First-principles data

We ran r2SCAN+rVV10 on the reaction TaCl5 → TaCl4* + Cl* at a full inhibitor layer of butanethiol (bound by BuSH → C4H9S* + ½ H2; 5.9 per nm²), less one molecule per cell, on Mo (110), bare (simulation cell cross-section 1.54 nm²) (remark: not checked against measurements) and found that its reaction energy from the separated reactants to the adsorbed products is -0.51 eV. We ran HSE06 on Mg replacing Al in amorphous Al₂O₃ between ruthenium (0001) electrodes (interface 1, 2.4 Å from the electrode's outermost plane, site bonded to 3 O and 2 Ru, 10.5×10¹³ /cm²) (remark: one site in one model; run without spin; a hybrid's energy for a metal is a doubtful reference; not checked against measurements) and found that its formation energy at the electrode's Fermi level (against hcp Mg and fcc Al) is 0.91 eV. We ran PBEsol on 3-atom Ru cluster on the Rh(111) surface (lowest-energy isomer identified, without surface reaction) (remark: the same calculation in r2SCAN+rVV10 missed its lab check; its magnetic state differs between methods) and found that its energy gain per atom on clustering of isolated adatoms (positive if clustering is favourable) is 0.79 eV, its detachment energy of one atom to an isolated adatom is 1.38 eV, its formation energy per atom with respect to bulk metal is 1.62 eV and its cluster binding energy per atom with respect to atoms in vacuum (> 0 if bound) is 6.14 eV. We ran r2SCAN on an In atom (bonded to 6 O; 2.83 Å from the defect) at interstitial H (charge -1; as a hydroxyl; nearest metals In at 2.6 Å, In at 2.7 Å, In at 2.7 Å, In at 2.8 Å and In at 2.9 Å) in a-InGaZnO (In:Ga:Zn = 10:1:1) (remark: such values missed their lab check, which had only other elements; a learned potential made the glass; it may ionize in a larger cell; metals trap two of the electrons, and in HSE06 such forms are almost never as stable as charge +1) and found that its indium-115 quadrupolar coupling C_Q is -192 MHz and its η (EFG) is 0.27. We ran B3LYP-D4/C-PCM on Ti–O bond cleavage in Ti(OH)₃-OTi(OH)₃ (a cluster model of TiO₂) by H₂PO₄⁻ in aqueous solution (3 additional explicit waters, etchant concentration 1 mol/L, via initial coordination of the entering group to the metal) (remark: this method missed its lab check; the metal has fewer neighbors than in many solids, so may react far more easily than its film; the metal may hold too few waters; ωB97M-V's barriers on metals are below measured ones; forms with a further bridge, which can be much lower, were left out) and found that its Gibbs energy change at 25 °C on going from the structure at the foot of the ωB97M-V barrier to the one at its top is 53.1 kJ mol⁻¹. When the gas-phase dissociation c-C4H6F2⁺ → C4H6F⁺ (SMILES F[C]1CCC1) + F (parent molecule: 1,1-difluorocyclobutane) is calculated with ωB97M-V//ωB97X-D3(BJ) (remark: not checked against measurements), the 0 K dissociation energy is 2.14 eV. When substitutional Al adjacent to substitutional Ga in diamond cubic Si (Fd3̄m, cubic) (charge -1, spin 1/2, about C3v symmetry, nucleus: Si with 4 Si at 2.35 to 2.36 Å, 3.71 Å from the atom with the most spin, mean of 3 alike) is calculated with HSE06 (remark: the isotropic part lacks core polarization), the isotropic ²⁹Si hyperfine parameter A_iso is -20.6 MHz and the anisotropic HF interaction constant b for ²⁹Si (defined by A∥ = a + 2b) is -4.01 MHz. We ran PBEsol + Boltzmann transport with a constant mean free path on In3S4 (Fd-3m) (r2SCAN structure) (remark: the same calculation in r2SCAN missed its lab check) and found that its apparent charge-carrier density from the modulus of the mean Hall constant at 295 K is 0.708 ×10²² cm⁻³ and its μH/λ at 295 K (mean free path λ in nm) is 3.73 cm2/V·s. When the reaction CHCHCC* → CHCC* + CH* on Ru(10-15) is calculated with RPBE//rev-vdW-DF2 (remark: not checked against measurements), the ΔrE for separately adsorbed species is -0.13 eV. We ran ωB97M-V//PBE0-D3(BJ) on the gas-phase reaction Zr(CH3O)(MeCp)2(CH3) → Zr(CH3O)(MeCp)2 + CH3 (remark: not checked against measurements) and found that its reaction enthalpy at 298 K is 250.7 kJ mol⁻¹. When a B atom (bonded to 3 Cl, and to O of the surface) of intact adsorbed BCl3 on hydroxylated monoclinic HfO2(-111), with 2.3 terminal OH and 2.3 bridging OH per nm² (coverage 0.76 per nm²) is calculated with r2SCAN ΔSCF on r2SCAN+rVV10 geometries (remark: not checked against measurements; a bond of the surface opens), the B 1s CLS relative to B coordinated to 3 Cl in an isolated BCl₃ molecule is -2.11 eV, the B 1s binding-energy shift excluding final-state relaxation, relative to B coordinated to 3 Cl in gaseous BCl₃ is -0.75 eV and the B 1s final-state shift (screening part only) vs. B bonded to 3 Cl in BCl₃(g) is -1.36 eV. When an O atom (bonded to 3 Ga at 1.84 to 1.88 Å) in amorphous Ga-Zn oxide (Ga:Zn = 2:1) (defect-free, quenched sample 2) is calculated with r2SCAN with semicore states (remark: such values missed their lab check; a learned potential made the glass), the ¹⁷O QCC (C_Q) is 5.79 MHz.